When gaseous Mn(OH)(acac)⁻ (quintet, anion of: (acetylacetonato)(hydroxo)manganese) is calculated with ωB97X-D3(BJ), the minimum Mn–O distance between central atom and ligand is 1.937 Å, the maximum centre-to-ligand Mn–O distance is 1.964 Å, the smallest O–Mn–O bond angle is 99 degrees and the largest ∠O–Mn–O is 133 degrees.